Calculated properties

NbSi3C3Sn (#6) by r²SCAN => heat of formation 0.4 eV atom⁻¹
Hf3ZrGe4 (#8) by rev-vdW-DF2 (remark: doubtful: it includes the strain energy of another functional's geometry) => heat of formation -0.6 eV atom⁻¹
Mg2Y2Cu2AsP3 (#8) by r²SCAN => heat of formation -1.0 eV atom⁻¹
AgGaCl3Br (#1) by r²SCAN => heat of formation -1.1 eV atom⁻¹
HgCd3SeTe3 (#160) by HSE06 => heat of formation -0.5 eV atom⁻¹
PdB4 (#166) by PBEsol => heat of formation 0.1 eV atom⁻¹
ZrSn2SSe5 (#156) by HSE06 (remark: doubtful: it includes the strain energy of another functional's geometry) => heat of formation -0.8 eV atom⁻¹
ScSbO4 (#88) by r²SCAN => heat of formation -2.5 eV atom⁻¹
Na4Au2PSb (#38) by LDA (remark: doubtful: it includes the strain energy of another functional's geometry) => heat of formation -0.4 eV atom⁻¹
Zr6CdGa (Pm-3) by rSCAN => heat of formation -0.2 eV atom⁻¹
InAl2 (R-3m) by PBEsol => heat of formation 0.3 eV atom⁻¹
InSn2Sb (#160) by r2SCAN+SOC (remark: doubtful: it includes the strain energy of another functional's geometry) => heat of formation 0.1 eV atom⁻¹
PtB2O4 (#15) by WC (remark: doubtful: it includes the strain energy of another functional's geometry) => heat of formation -1.6 eV atom⁻¹
LaRhAl4Si2 (P4/mmm) by HSE06 => heat of formation -0.7 eV atom⁻¹
Hf4CO3 (#221) by SevenNet-l3i5 (machine-learned potential) => heat of formation -1.9 eV atom⁻¹
KMg4Bi3 (R-3m) by PET-MAD-S 1.6 (machine-learned potential) => heat of formation -0.5 eV atom⁻¹
NbW3CN3 (#25) by PBEsol => heat of formation -0.6 eV atom⁻¹
Cs2KMoBr6 (#225) by LDA (remark: doubtful: it includes the strain energy of another functional's geometry) => heat of formation -1.5 eV atom⁻¹
Cd2Hg2ZnSe5 (#160) by optB88-vdW => heat of formation -0.4 eV atom⁻¹
V-phase Sc2AlSi2 by r²SCAN => heat of formation -0.8 eV atom⁻¹
HfZr4Ag (P4/mmm) by LAK (remark: doubtful: it includes the strain energy of another functional's geometry) => heat of formation 0.1 eV atom⁻¹
KTlCu2Cl4 (I222) by PBEsol => heat of formation -1.0 eV atom⁻¹
Hg4S3Se (#8) by PET-OMat-S (machine-learned potential) => heat of formation -0.1 eV atom⁻¹
ScAlF6 (#225) by LDA => heat of formation -4.0 eV atom⁻¹